Calculated properties

An O atom (neighbours Ga at 1.83 Å (which has 4 O), Zn at 1.97 Å (3 O), In at 2.13 Å (4 O); 2.75 Å from the defect) at an O vacancy (charge 0; the missing O was bonded to 2 In and 1 Zn; nearest metals In at 1.7 Å, In at 1.9 Å, Zn at 2.0 Å, Zn at 2.9 Å and Ga at 3.6 Å) in amorphous In-Ga-Zn oxide (In:Ga:Zn = 2:1:2) was studied in r2SCAN with a full core hole (remark: such values missed their lab check; a learned potential made the glass), where its defect-induced shift of the same atom's O K-edge onset equals -0.31 eV and its shift in the center of gravity of the O K-edge absorption relative to the same atom without the defect equals -0.13 eV.
SiH3(NMe2) adsorbed on bare diamond(100), with symmetric dimers (2×1) (coverage 0.99 per nm², reacted: split into SiH2 (on C), H (on C) and C2H6N (on C), 1 Si-H and 1 Si-N bonds opened) was studied in rev-vdW-DF2//r2SCAN+rVV10 (remark: the same calculation in r2SCAN+rVV10 missed its lab check; other products may be lower), where its ΔE_ads, reactive, from the gas phase (exothermic < 0) equals -4.70 eV.
Within HSE, the Al–Zr complex (Al_Si–Zr_Si) in low quartz (SiO2) (charge 0, spin 1/2, about C1 symmetry, nucleus: O with 1 Al at 1.80 Å and 1 Zr at 2.03 Å, with the most spin) (remark: HSE06, which gave the structure, may spread the hole too far) is found to have a ¹⁷O A_iso of -43.2 MHz, an A_dip(¹⁷O) (A∥ = A_iso + 2A_dip) of -106 MHz, a ¹⁷O quadrupole coupling constant of -12.6 MHz, an asymmetry parameter η of 0.14, a ∫(ρ↑ − ρ↓) dV over the atom's Voronoi cell of 0.714 electrons and a s-orbital spin population in the atom's PAW sphere of 0.010 electrons.
layered hexagonal (held flat) AlN with Be on 12.5% of the cation sites and Hf on 12.5% of the cation sites (stress-free, one quasi-random Al36Be6Hf6N48 cell) was studied in r2SCAN+rVV10, where its average effective coordination number of N equals 4.3 and its average bond length of N equals 1.942 Å.